Calculated properties

* AlCdLa₃S₇ (space group #173): r²SCAN atomic volume 23.6 Å³/atom
* In₃Ag₂Rb (space group #63): r²SCAN shear modulus 18 GPa, Young's modulus of elasticity 46 GPa
* AlAg₃(103) slab (space group #129): r²SCAN work function Φ 4.27 eV
* CuZrGeAs (space group #129): r²SCAN atomic volume 16.6 Å³/atom
* AgCoZr₄ (space group #123): r²SCAN bulk elastic modulus 111 GPa
* Au₂PdTe₆ (space group #162): r2SCAN+rVV10 formation energy per atom -0.16 eV per atom
* ZnGa2S4 (space group P-42m), (110) surface: r2SCAN+rVV10 surface energy per unit area 0.81 J/m^2
* Co₃Mn(110) slab (space group #225): r²SCAN work function Φ 4.90 eV